First-principles data

GaN in the flat-layer P6_3/mmc-type hexagonal structure (planarity imposed), 8.33% of cation sites occupied by Lu (lattice-matched in plane to wurtzite (0001), biaxially strained by 0%, one SQS supercell (Ga₄₄Lu₄N₄₈)) was studied in HSE06 on r²SCAN+rVV10 geometries (remark: not checked against measurements), where its energy relative to the wurtzite film equals 516.6 meV per formula unit.

gaseous Ga(allyl)Me⁻ (singlet, anion of: (allyl)(methyl)gallium) was studied in ωB97X-D3(BJ), where its shortest Ga-C distance (center to ligand) equals 2.096 Å, its longest Ga-C distance (center to ligand) equals 3.312 Å and its C-Ga-allyl angle equals 91 degrees.

Within optB88-vdW//rev-vdW-DF2, the surface reaction cyclo[CH(O)CHCHCHCHCH](ads) → cyclo[CCHCH(O)CHCHCH](ads) + H(ads) on Ru(10-15) (remark: the same calculation in rev-vdW-DF2 missed its lab check) is found to have an activation barrier from the adsorbed reactant of 0.84 eV.

Within TASK, N on O's site with added H near the interface of amorphous HfO2 on amorphous In3GaZn2O8 (6.4 Å into the amorphous In3GaZn2O8 from interface 1) (remark: one site in one model; the glass itself may hold the carrier; the passivant doesn't stay bonded at the defect; includes a wider rearrangement of the stack; the same calculation in HSE06 missed its lab check) is found to have a transition level above valence band of amorphous In3GaZn2O8 (+4/+3) of 0.76 eV and a transition level above valence band of amorphous In3GaZn2O8 (+3/0) of 0.52 eV.

Within scalar-relativistic r²SCAN, an isolated pair of neutral Sn and Sb atoms (lowest electronic state found, spin-unrestricted) is found to have an expectation value of S² (2.4 Å apart) of 0.76.

one Zr atom on free-standing monolayer h-BN with a divacancy was studied in RPBE on r²SCAN+rVV10 geometries (remark: not checked against measurements; an electronic state is unsure; leaving the opening costs more), where its barrier to pass through the sheet from where it lands equals 1.51 eV.

the oxidation of the Ge–Si bond in the SiGe cluster model Ge(SiH₃)(OH)₂-SiH₃ by HO₂⁻ in water (with 2 extra water molecules treated explicitly, 1 mol L⁻¹ etchant, oxidation via a multistep mechanism) was studied in r²SCAN-D4/SMD//B3LYP-D4 (remark: this method missed its lab check; another path, with a much lower barrier, may be taken instead; ωB97M-V's barriers for Ge and SiGe are far above those from measured etch rates), where its Gibbs energy barrier at 25 °C (largest rise from the reactants or any minimum reached first) equals 30.0 kJ/mol and its log10 of the Eyring rate per bond in s⁻¹ (25 °C, 1 mol/L of etchant) equals 7.5.

atomic C on the Si-terminated tetragonal WSi2(112) surface (carbon coverage of 1.2 nm⁻², most stable position) was studied in rev-vdW-DF2, where its largest displacement of a host atom equals 0.30 Å and its strain energy of the host lattice equals 0.40 eV.

Cl migration by the interstitial mechanism in TiAl3 (space group I4/mmm) (at the highest saddle for diffusion within the (001) plane, Cl next to 5 Al and 2 Ti, host Al displaced off the lattice sites) was studied in r2SCAN meta-GGA, where its vibrational energy ħω of Cl in the fixed host (lower of two modes across the path) equals 29 meV and its vibrational energy ħω of Cl in the fixed host (higher of two modes across the path) equals 29 meV.

a single B dopant replacing a host atom 4.6 Å under the Nb(110) surface was studied in RPBE on rescaled rev-vdW-DF2 geometries (remark: the same calculation in rev-vdW-DF2 missed its lab check on pure metals), where its substitution energy (B taken from gaseous BH3 minus 3/2 H2, Nb returned to solid Nb) equals 0.49 eV.

Within PBEsol on HSE06 geometries, phosphorus incorporated on the silicon sublattice neighboring arsenic incorporated on the silicon sublattice (PSi–AsSi) in low quartz (SiO₂) (charge -1, spin 1/2, about C1 symmetry, nucleus: O with 1 Si at 1.58 Å and 1 As at 2.07 Å, 2.07 Å from the atom with the most spin) (remark: this charge is never the stable one; the sign means little, as η is near 1) is found to have a quadrupole coupling eQVzz/h of ¹⁷O of 2.45 MHz.

Within HSE06 ΔSCF, an O atom (bonded to 3 Al at 1.74 to 1.89 Å; 2.5 Å from the defect's centre; 5.1 Å into the amorphous Al2O3 from the interface) at an O vacancy (charge 0; 5.2 Å into the amorphous Al2O3 from the interface) in a stack of amorphous InGa₃Zn₂O₈ with an amorphous Al₂O₃ overlayer (remark: atoms' shifts narrowly missed their lab check; one small model of the interface; includes this model's interface dipole) is found to have a core-level O 1s binding-energy shift (relative to the mean line inside the amorphous InGa3Zn2O8 without the defect) of -0.62 eV.

the aqueous cleavage of the Si-C bond of Si(NH2)3-CH2SiH3 (a cluster model of SiCN) by water (3 further explicit waters, in pure water, associative path) was studied in PBE0-D3(BJ)/SMD//B3LYP-D4 (remark: this method missed its lab check; the change with temperature is unreliable; probably overstates the barrier, as another protonated group would leave first), where its log10 of the Eyring rate per bond in s⁻¹ (80 °C, in pure water) equals -6.8 and its log10 of the Eyring rate per bond in s⁻¹ (160 °C, in pure water) equals -3.4.

a (001) slab in vacuum with 4 cation layers cleaved from bulk θ-Al₂O₃ (space group C2/m) (orientation given in the axes of a 11.8 × 2.9 × 5.6 Å cell, both faces clean) was studied in r²SCAN+rVV10 (remark: not checked against measurements; it may have no barrier to the lower form; only metastable), where its mean cation Bader charge in cation layer 1 (counted from the surface, mean of both faces) equals 2.49 e and its mean cation Bader charge in cation layer 2 (counted from the surface, mean of both faces) equals 2.50 e.

An In atom (bonded to 4 O and 1 H; to 5 O without the defect; 2.06 Å from the defect) at interstitial H (charge -1; as H on metal; nearest metals Zn at 1.6 Å, In at 2.1 Å, Ga at 2.4 Å, Ga at 3.1 Å and Ga at 3.2 Å) in amorphous In-Ga-Zn-O (In:Ga:Zn = 1:3:2) was studied in r2SCAN meta-GGA (remark: such values missed their lab check, which had only other elements; a learned potential made the glass; usually not the lowest form at this charge; includes a lasting rearrangement of the glass), where its quadrupole coupling C_Q of ¹¹⁵In equals -210 MHz and its field-gradient asymmetry η equals 0.19.

Within HSE06 hybrid DFT, antimony incorporated on the silicon sublattice (SbSi) in β-Si₃N₄ (space group P6₃/m) (charge 0, spin 1/2, about Cs symmetry, nucleus: Si with 4 N at 1.70 to 1.73 Å, 3.23 Å from the atom with the most spin) (remark: this charge is never the stable one) is found to have a net spin on the atom (in its Voronoi cell) of 0.006 electrons, a net s spin on the atom (in its PAW sphere) of 0.001 electrons, a net p spin on the atom (in its PAW sphere) of 0.002 electrons and a net d spin on the atom (in its PAW sphere) of 0.002 electrons.